Computed values

[HSE06-D3(BJ)//r2SCAN+rVV10] AlN(0001), with OH on three in four of the top Al atoms and H2O on the rest, etch step *Al + *OH + HCl(g) → *Al-Cl + H2O(g) (HCl turning OH into H2O), 1.00 nm² cell (remark: not checked against measurements; a higher saddle may lie on the way; other bonds change too; the polar slab has an unscreened field; the saddle covers only a later part of the step; the saddle covers only part of the step; the saddle may be that of another motion; the surface is metastable, as it has a lower form): backward barrier from the surface-bound products = 0.20 eV
[RPBE//r2SCAN+rVV10] hydroxylated α-Al2O3(0001), with 15.3 bridging OH per nm², reaction O-H* + AlHMe2 → O-AlMe2* + H2 (first ligand exchange), 1.37 nm² cell (remark: r2SCAN+rVV10 missed its lab check on barriers; a higher saddle may lie on the way; other bonds change too): reaction barrier with respect to the adsorbed initial state = 0.43 eV, transition state energy E_TS referenced to the non-interacting reactants = -0.29 eV, backward activation energy from the adsorbed product complex = 0.80 eV
[rev-vdW-DF2//r2SCAN+rVV10] clean GaN(10-10) (ε_∥ = −1.5%), reaction NH3(g) → NH2* + H* (dissociative adsorption; NH2 goes to the Ga atom and H to the N atom) at two bonded surface atoms (bare Ga and bare N), cell cross-section 1.28 nm² parallel to the surface (remark: not checked against measurements): binding energy before reaction (negative if bound) = -1.56 eV, E_rxn at the most stable site found (product vs. separated reactants) = -1.96 eV
[PBEsol on rescaled r2SCAN geometries] an extra Cl atom in amorphous Ta50Si20N30, mean over cells, without zero-point energy (remark: not checked against measurements; a site's energy may be too low, if the glass itself settled; a most stable site has a host atom moved to another place, and a lower one may have been missed; a lower path may have been missed; the glass itself settled at a site, which makes this unsure; the chain of hops may not join up in DFT; for H in metallic glasses such barriers are mostly above the measured ones; a learned potential made the glass): E_a,diff = 3.96 eV
[DFT-PBEsol] centrosymmetric orthorhombic (Pbcn) Hf0.5Zr0.5O2 with Mg dopants on 3.12% and W dopants on 3.12% of the metal sites, stress-free, Hf15Zr15MgWO64 SQS supercell, one configuration (remark: not checked against measurements): ΔE relative to the polar Pca2_1 phase = 65.2 meV per formula unit
[RPBE on r2SCAN geometries] Ti2N (P42/mnm), V migration by the vacancy mechanism, on Ti's site, paired with a vacancy of Ti (remark: not checked against measurements; activation energies built on it missed their lab check): migration barrier in all three dimensions = 2.67 eV, highest saddle-point energy for solute jumps, relative to the most stable solute–vacancy pair = 2.67 eV
[HSE06 + one-dimensional multiphonon theory] c-BN, Mn_B center, spin magnetic moments of 4 and 5 μB in charge states 0 and -1, respectively (remark: other routes probably dominate; such values missed their lab check badly, and real capture can be far faster): direct NMP electron capture cross section, 300 K, charge state 0 = 1.1e-23 cm², direct NMP electron capture cross section, 150 K, charge state 0 = 1.1e-23 cm², direct NMP electron capture cross section, 450 K, charge state 0 = 1.9e-23 cm², direct multiphonon electron capture coefficient at 300 K for the defect in charge state 0 = 1.9e-16 cm³/s, apparent activation energy for thermally activated electron capture, from σ_n(T) near 300 K, capture at charge 0 = 0.02 eV
[DFT (r2SCAN)] Ir at the Σ9 symmetric tilt boundary with GB plane (221) and tilt axis [1-10] in bcc Mo, one solute per 0.89 nm² of boundary area (remark: only its sign was checked against measurements): ΔW_sep per solute atom (Rice-Wang), solute at the most stable site of either fracture surface, negative for embrittlement = 0.67 eV, W_sep(segregated) − W_sep(clean), solute at the lowest-energy site on either fracture surface = 0.12 J m-2
[rev-vdW-DF2] splitting of adsorbed Si3H8 into adsorbed SiH3SiH2SiH2 and one hydrogen adatom on Si-terminated NbSi2(10-12) with silicon predeposited at an areal density of 13.7 atoms/nm², 1.53 nm² of surface per periodic cell (remark: this method missed its lab check on clean surfaces' barriers; the layer has a lower arrangement that the search missed): forward activation barrier from the adsorbed reactant = 0.70 eV, reverse activation energy relative to the separately adsorbed products = 1.59 eV, transition-state energy referenced to the vapour-phase reactant = 0.10 eV
[DFT (r2SCAN)] NiAl (Pm-3m), Ru-O pair (Ru on Ni's site and O off-centre on a vacant Ni site), CsCl-type, 108-site supercell, r = 4.15 Å (lattice-site spacing 4.05 Å), sharing 1 host neighbour(s), O environment 4 Al, 1 Ni: relaxation volume difference ΔΩ_rel (pair minus sum of isolated defects) = -0.1 Å^3, maximum host-atom displacement = 0.28 Å, QTAIM atomic charge q(Ru) = -3.02 e, shortest Ru-Al interatomic distance = 2.50 Å, displacement of Ru from the ideal lattice site = 0.04 Å, QTAIM atomic charge q(O) = -1.72 e
[binary-encounter-Bethe (BEB) theory on G0W0 levels//ωB97X-D3(BJ)] gaseous SiH3Br, name: bromosilane (remark: not checked against measurements): electron kinetic energy at the ionisation cross-section peak (E_peak) = 60 eV
[HSE06 on r2SCAN geometries] a-InGaO (In:Ga = 1:1), O atom (bonded to 1 In and 3 Ga; 2.93 Å from the defect) at an O vacancy with one H 3.3 Å away (charge -1; as H on metal; the missing O was bonded to 1 In and 2 Ga; the metals nearest to the vacant site are In at 1.5 Å, Ga at 1.7 Å, Ga at 2.7 Å, Ga at 3.5 Å and In at 3.7 Å) (remark: such values missed their lab check; a learned potential made the glass; metals trap two of the electrons, and in HSE06 such forms are almost never as stable as charge +1): ¹⁷O quadrupole coupling C_Q (eQV_zz/h) = 2.46 MHz
[HSE06 on r2SCAN geometries] a-InGaO (In:Ga = 1:2), O atom (bonded to 3 Ga; 2.96 Å from the defect) at an O vacancy holding two H (charge +2; as one H on metal and a hydroxyl; the missing O was bonded to 3 Ga; nearest metals Ga at 1.8 Å, Ga at 2.3 Å, Ga at 2.7 Å, Ga at 3.0 Å and Ga at 3.0 Å) (remark: such values missed their lab check; a learned potential made the glass): ¹⁷O quadrupole coupling C_Q (eQV_zz/h) = 6.67 MHz
[DFT (r2SCAN)] rhombohedral BaTiO3 (R3m), S on O's site: shortest S–O separation, defect charge +4 = 1.59 Å, displacement of S from the lattice site in charge state +4 = 1.18 Å, shortest S–O separation, defect charge +2 = 1.71 Å, displacement of S from the lattice site in charge state +2 = 0.27 Å, shortest S–Ti separation, defect charge 0 = 2.26 Å, displacement of S from the lattice site in charge state 0 = 0.05 Å
[r2SCAN+rVV10] hydroxylated monoclinic HfO2(-111) with terminal and bridging OH densities of 2.3 and 2.3 nm⁻² respectively, band of the symmetric Al-C stretch of CH2 bonded to Al and C (mixed with the Hf-O stretch of OH bonded to Al and Hf; one mode per cell) at the reacting site after the step O-H* + AlEt3 → O-AlEt2* + C2H6, cell covering 1.3 square nanometres (remark: such values missed their lab check in r2SCAN+rVV10; the product may have lower forms): harmonic vibrational wavenumber ν̃ = 541 cm-1
[PBEsol on HSE06 geometries] 3C-GaP, Hf_Ga center, charge 0, spin 1/2, about D2 symmetry, nucleus: P with 4 Ga at 2.35 to 2.36 Å, 5.99 Å from the atom with the most spin, mean of 4 alike: Voronoi spin population of the atom = 0.008 electrons